1. LaCo (space group R-3m, #166): r2SCAN theoretical density 6.75 g/cm3, cohesive energy 4.14 eV/atom, DOS(EF) 0.79 per eV per atom
2. VSi2O6 (space group C2/m, #12): r²SCAN+rVV10 theoretical density 3.11 g/cm3, energy relative to competing phases 46 meV/atom, cohesive energy 6.40 eV/atom
3. Cs2TlInF6 (space group Fm-3m, #225): r²SCAN+rVV10 theoretical density 5.63 g/cm3, energy relative to competing phases -2 meV/atom, cohesive energy 3.99 eV/atom
4. NiCoMn2Se4 (space group I-4): r2SCAN theoretical density 5.01 g/cm3, cohesive energy 3.81 eV/atom, DOS(EF) 0.334 per eV per atom
5. Mn3SeS2 (space group P-62m, #189): r²SCAN+rVV10 theoretical density 4.83 g/cm3, energy relative to competing phases 8 meV/atom, cohesive energy 4.24 eV/atom
6. CaFeNiAs2 (space group I-4m2, #119): r2SCAN theoretical density 5.82 g/cm3, energy relative to competing phases 8 meV/atom, cohesive energy 4.07 eV/atom, DOS(EF) 0.39 per eV per atom
7. TmPdSb (space group F-43m): PBE theoretical density 9.41 g/cm3, energy relative to competing phases -166 meV/atom
8. monoclinic arsenic(III) telluride: r²SCAN+D4 theoretical density 5.98 g/cm3, energy relative to competing phases -3 meV/atom [expt.: density 6 g/cm³ (monoclinic, single crystal, 293 K)]